Compound & System & Functional & Remark & Result \\
\hline
gallium zinc oxide (amorphous, 5 Ga per 1 Zn) & O atom (bonded to 2 Ga and 2 Zn; 3.20 Å from the defect) at interstitial H (charge +1; as a hydroxyl; nearest metals Ga at 2.3 Å, Zn at 2.4 Å, Zn at 2.8 Å, Ga at 3.0 Å and Ga at 3.3 Å) & LAK on r2SCAN geometries & such values missed their lab check; a learned potential made the glass & quadrupole coupling C_Q of ¹⁷O -2.81 MHz \\
initially bare rutile TiO2(110), after replacing 0.9 O per nm² by S & reaction O(surface) + H2S(g) → S(surface) + H2O(g), cell area 1.15 nm² & HSE06//r2SCAN+rVV10 & not checked against measurements; sensitive to the slab's thickness & mean reaction energy (from zero up to this coverage) 0.70 eV \\